We ran DFT-r2SCAN on LaIrPH [P4/nmm] and found that its N(E_F) is 0.20 per eV per atom.
We ran DFT-r2SCAN on Ag1 La1 Y1 Zn1 [F-43m] and found that its N(E_F) is 0.67 per eV per atom.
We ran DFT-r2SCAN on Al2 Fe1 Ir1 [P4/mmm] and found that its N(E_F) is 0.15 per eV per atom.
When RhPt7 [Fm-3m] is calculated with DFT-r2SCAN, the N(E_F) is 1.40 per eV per atom.
We ran r²SCAN+U on Br12 Cs4 Pb3 Pu1 [C2/m] and found that its N(E_F) is 0.21 per eV per atom.
When Ba8 Bi4 O3 [I4/mmm] is calculated with r²SCAN+rVV10, the N(E_F) is 0.67 per eV per atom.
We ran DFT-r2SCAN on Ir2 La3 Rh7 [R-3m] and found that its N(E_F) is 1.02 per eV per atom.
When Ca4 Ge1 In3 [Pmm2] is calculated with DFT-r2SCAN, the N(E_F) is 0.48 per eV per atom.
We ran DFT-r2SCAN on Ga2 Ir1 La8 [C2/m] and found that its N(E_F) is 0.83 per eV per atom.
When Al3 C3 Hf2 Ta4 [C2/c] is calculated with DFT-r2SCAN, the N(E_F) is 0.30 per eV per atom.
When RhPt2Al4 [R-3m] is calculated with DFT-r2SCAN, the N(E_F) is 0.12 per eV per atom.
When Ba3 Pt2 Zn9 [Immm] is calculated with DFT-r2SCAN, the N(E_F) is 0.51 per eV per atom.
We ran DFT-r2SCAN on C1 Co1 Ni1 Y2 [P4/mmm] and found that its N(E_F) is 0.39 per eV per atom.
We ran DFT-r2SCAN on Be1 Fe1 Ga1 V1 [F-43m] and found that its N(E_F) is 0.098 per eV per atom.
When TbVB4 [Pbam] is calculated with DFT-r2SCAN, the N(E_F) is 0.18 per eV per atom.
When Pt4 Si1 Sn1 [R-3m] is calculated with DFT-r2SCAN, the N(E_F) is 0.18 per eV per atom.
We ran DFT-r2SCAN on Cu1 Li2 Sn1 [F-43m] and found that its N(E_F) is 0.25 per eV per atom.
When Rh2 Sc3 Si4 [Pnma] is calculated with DFT-r2SCAN, the N(E_F) is 0.40 per eV per atom.
When Hf4SnS8 [R-3m] is calculated with DFT-r2SCAN, the N(E_F) is 0.35 per eV per atom.
When Al1 Hf2 Ni4 Si3 [P-4m2] is calculated with DFT-r2SCAN, the N(E_F) is 0.48 per eV per atom.
We ran DFT-r2SCAN on Ga3 Ti5 [I4/mcm] and found that its N(E_F) is 0.47 per eV per atom.
When Mg5 Pd2 Y1 [Immm] is calculated with DFT-r2SCAN, the N(E_F) is 0.46 per eV per atom.
When Co3 Ga2 Y1 [Cmmm] is calculated with DFT-r2SCAN, the N(E_F) is 0.33 per eV per atom.
When Co5 Hf1 Sc4 [P4/mmm] is calculated with DFT-r2SCAN, the N(E_F) is 0.35 per eV per atom.
We ran r²SCAN+rVV10 on Pt1 Sr1 Te1 [P6_3/mmc] and found that its N(E_F) is 0.042 per eV per atom.
When Nb1 Ru1 Sn1 [P-62m] is calculated with DFT-r2SCAN, the N(E_F) is 0.39 per eV per atom.
When Fe12 P7 Tm2 [P-6] is calculated with DFT-r2SCAN, the N(E_F) is 0.52 per eV per atom.
When Ca2 Li1 Si3 [Pnnm] is calculated with DFT-r2SCAN, the N(E_F) is 0.17 per eV per atom.
When Cu2Cr3TaS8 [Pm] is calculated with DFT-r2SCAN, the N(E_F) is 0.17 per eV per atom.
When Au8 Ca1 Sb3 [P1] is calculated with DFT-r2SCAN, the N(E_F) is 0.36 per eV per atom.
When La8 P3 S4 Se1 [R-3m] is calculated with r²SCAN+rVV10, the N(E_F) is 0.34 per eV per atom.
When Ag12 Al5 Sr2 [R-3m] is calculated with DFT-r2SCAN, the N(E_F) is 0.28 per eV per atom.